First-principles data

According to DD-RSH-CAM, interstitial Fe in gamma-InSe (space group R3m) has a nearest-neighbour Fe–Se distance, charge state +2 of 2.71 Å, a nearest-neighbour Fe–Se distance, charge state +1 of 2.68 Å and a nearest-neighbour Fe–Se distance, charge state 0 of 2.49 Å.